Q: What does r²SCAN+rVV10 give for Bi$_2$SF$_4$ [Cmcm, no. 63]?
A: The density is 7.90 g/cm³, the energy above competing phases is 64 meV/atom and the cohesive energy is 3.75 eV/atom.

As measured, Ta3Ge (I-4) has a density of 14.83 g/cm³ (Fe3P type, X-ray density, X-ray powder diffraction).
Q: What does r2SCAN meta-GGA give for Ta3Ge [I-4]?
A: The density is 14.79 g/cm³, the energy above competing phases is 19 meV/atom, the cohesive energy is 7.25 eV/atom and the states at Fermi level is 0.61 per eV per atom.

Task: estimate the r²SCAN+rVV10 result for Hf$_3$ScC$_3$ [P2/m, no. 10].
Answer: density 10.23 g/cm³, energy above competing phases 49 meV/atom, cohesive energy 7.69 eV/atom and states at Fermi level 0.28 per eV per atom

Task: estimate the r²SCAN+rVV10 result for InAg$_3$F$_6$ [R-3, no. 148].
Answer: density 6.31 g/cm³, energy above competing phases 37 meV/atom and cohesive energy 3.57 eV/atom

Q: What does r2SCAN meta-GGA give for TiHf$_3$RbN$_5$ [P2$_1$/m, no. 11]?
A: The density is 9.54 g/cm³, the energy above competing phases is 43 meV/atom and the cohesive energy is 6.51 eV/atom.

Task: estimate the r²SCAN+rVV10 result for AgCuPt$_2$ [R-3m, no. 166].
Answer: density 15.94 g/cm³, energy above competing phases 2 meV/atom, cohesive energy 5.01 eV/atom and states at Fermi level 0.38 per eV per atom

Q: What does r2SCAN meta-GGA give for Nb$_7$SeS [C2/m, no. 12]?
A: The density is 7.68 g/cm³, the energy above competing phases is 21 meV/atom, the cohesive energy is 6.07 eV/atom and the states at Fermi level is 0.70 per eV per atom.

Q: What does r2SCAN meta-GGA give for Ni$_3$Co$_{10}$Si$_{30}$ [R-3m, no. 166]?
A: The density is 4.73 g/cm³, the energy above competing phases is 34 meV/atom, the cohesive energy is 5.03 eV/atom and the states at Fermi level is 0.26 per eV per atom.

Q: What does r²SCAN+U+rVV10 give for Ti$_2$Mn$_2$F$_{15}$ [P2$_1$, no. 4]?
A: The density is 3.16 g/cm³.

Task: estimate the r2SCAN meta-GGA result for AlLaGe$_3$O$_9$ [R-3, no. 148].
Answer: density 5.53 g/cm³, energy above competing phases 68 meV/atom and cohesive energy 5.61 eV/atom

Task: estimate the r2SCAN meta-GGA result for Cs2LuF5 [Cmcm].
Answer: density 4.60 g/cm³, energy above competing phases 44 meV/atom and cohesive energy 4.92 eV/atom

Task: estimate the r²SCAN+rVV10 result for ordered SnSe$_{1.5}$S$_{0.5}$ [Pmmn, no. 59].
Answer: density 4.93 g/cm³, energy above competing phases 81 meV/atom and cohesive energy 3.37 eV/atom

Q: What does r²SCAN+rVV10 give for RbSi$_5$P$_3$ [Pmmn, no. 59]?
A: The density is 2.60 g/cm³, the energy above competing phases is 15 meV/atom and the cohesive energy is 4.24 eV/atom.

Q: What does HSE06 hybrid DFT give for ZnDyAsO [R-3m, no. 166]?
A: The density is 7.59 g/cm³ and the energy above competing phases is 16 meV/atom.

Experimentally, KFe3S2O14H6 (R-3m) has a density of 3.09 g/cm³ (jarosite).
Q: What does r²SCAN+U give for potassium jarosite (KFe$_3$S$_2$O$_{14}$H$_6$)?
A: The density is 3.12 g/cm³ and the energy above competing phases is -18 meV/atom.

Q: What does r2SCAN meta-GGA give for CuPd$_6$Fe$_2$ [P-31m, no. 162]?
A: The density is 10.60 g/cm³, the cohesive energy is 4.29 eV/atom and the states at Fermi level is 0.727 per eV per atom.

Q: What does r2SCAN meta-GGA give for NaLaZr7O16 [R3]?
A: The density is 5.56 g/cm³, the energy above competing phases is 2 meV/atom and the cohesive energy is 7.24 eV/atom.

Q: What does r2SCAN meta-GGA give for CeCmO$_4$ [P4/nmm, no. 129]?
A: The density is 9.38 g/cm³, the energy above competing phases is 6 meV/atom, the cohesive energy is 6.55 eV/atom and the states at Fermi level is 0.26 per eV per atom.

Q: What does r²SCAN+rVV10 give for Ga$_4$Zn$_3$CdSb$_4$Te$_4$ [R3m, no. 160]?
A: The density is 5.66 g/cm³, the energy above competing phases is 21 meV/atom and the cohesive energy is 2.83 eV/atom.

Task: estimate the r2SCAN meta-GGA result for SnHf$_2$O$_5$ [P-1, no. 2].
Answer: density 8.77 g/cm³, energy above competing phases 130 meV/atom and cohesive energy 6.85 eV/atom

Q: What does r2SCAN meta-GGA give for Ag4TeSe5 [I4/m]?
A: The density is 7.24 g/cm³, the energy above competing phases is 16 meV/atom, the cohesive energy is 2.72 eV/atom and the states at Fermi level is 0.45 per eV per atom.

Experimentally, Ga2S3 (Cc) has a density of 3.75 g/cm³ and a cohesive energy of 3.92 eV per atom (heats of formation).
Task: estimate the r2SCAN meta-GGA result for monoclinic Ga$_2$S$_3$ [Cc, no. 9].
Answer: density 3.58 g/cm³, energy above competing phases -31 meV/atom and cohesive energy 3.70 eV/atom

Q: What does r²SCAN+rVV10 give for InCa$_4$TlLi$_2$O$_8$ [P4mm, no. 99]?
A: The density is 5.07 g/cm³, the energy above competing phases is 85 meV/atom and the cohesive energy is 4.88 eV/atom.

Task: estimate the r2SCAN meta-GGA result for Co$_{12}$Nb$_2$P$_7$ [P-6, no. 174].
Answer: density 7.85 g/cm³, energy above competing phases -15 meV/atom, cohesive energy 5.04 eV/atom and states at Fermi level 0.37 per eV per atom